crystal & space group & method & net magnetization [Bohr magnetons per atom] \\
\hline
CoSO$_{4}$ (cobalt sulphate) & P3$_{1}$21 & r2SCAN+U & 0.0 \\
Y$_{4}$GaS$_{2}$ & Cmcm & DFT-r2SCAN & 0.0 \\
V$_{4}$FeRu$_{3}$ & Pmmm & DFT-r2SCAN & 0.1 \\
Cs2Pu3Se6 & C2/m & r2SCAN+rVV10 & 0.0 \\
Li$_{4}$BaCu$_{3}$F$_{12}$ & Im-3 & r2SCAN+U & 0.1 \\
CuFeAsO$_{6}$ & C2/c & r2SCAN+U & 0.0 \\
CeInGa2I6 & R3 & r2SCAN+U & 0.1 \\
YCoPd$_{2}$Ga$_{4}$ & R-3m & DFT-r2SCAN & 0.0 \\
CrRh & Cmmm & DFT-r2SCAN & 0.0 \\
AgRuO3 & R-3 & DFT-r2SCAN & 0.0 \\
Mn$_{2}$Ru$_{3}$Ga & Cmmm & DFT-r2SCAN & 0.0 \\
SrTiF5 & C2/c & r2SCAN+U & 0.0 \\
Sc$_{6}$Cu$_{2}$Zn & Immm & DFT-r2SCAN & 0.0 \\
Sr3OsN3 & Cmcm & DFT-r2SCAN & 0.0 \\
RbBaMoF6 & P-31c & r2SCAN+U & 0.3 \\
Mn$_{3}$Ni$_{20}$P$_{6}$ & Fm-3m & DFT-r2SCAN & 0.5 \\